DFT results

formula & space group & case & functional & remark & result \\
\hline
greenockite (CdS) & - & germanium replacing cadmium, on 1 of 18 sublattice sites & MACE-MPA-0 (machine-learned potential) & - & substitution energy E$_{sub}$ 1.54 eV \\
V$_2$GaB & R3m, rhombohedral & - & r²SCAN & - & density of states within about 0.4 eV of the Fermi energy 0.468 states/eV per atom \\
ordered Sr$_{0.25}$Ca$_{0.75}$Mg & P4/mmm, tetragonal & - & LDA & doubtful: it includes the strain energy of another functional's geometry & formation energy -0.07 eV atom⁻¹ \\
AlTiSiN & P6$_3$mc, hexagonal & (10$\bar{1}$0) surface plane, 7.4 Å slab & r²SCAN & doubtful: the cells may differ in a second way, such as a distortion that only some of them made, so their differences needn't come from the stated change & surface energy 1.26 J/m^2 \\
Cd$_6$SSe$_2$Te$_3$ & Pmm2, orthorhombic & neutral tellurium on the cadmium site (site 1 of 4), 24-atom supercell & HSE06 & - & calculated largest gap near E$_F$ 0.246 eV; calculated energy gap between occupied and unoccupied states 0.000 eV; net spin magnetic moment per cell 0.000 μB; largest local magnetic moment (spin contribution) 0.000 μB \\
ordered Sn$_{0.1}$Ge$_{0.2}$Si$_{0.7}$ & P1, triclinic & neutral missing silicon atom (site 2 of 7), supercell size: 30 atoms, reference: pure elements & r²SCAN & doubtful & defect formation energy 2.32 eV \\
Ba$_2$SrTaO$_6$ & C2/m, monoclinic & (010) surface plane, 9.1 Å slab & r²SCAN & - & nearest-neighbor distance averaged over all atoms 2.158 Å; z$_{max}$ − z$_{min}$ of the slab's atomic positions 8.385 Å; minimum distance between any two atoms 1.893 Å \\
Ta$_3$Nb$_2$Mo & Cmmm, orthorhombic & - & v2-sregTM & - & density of states within about 0.4 eV of the Fermi energy 1.174 states/eV per atom \\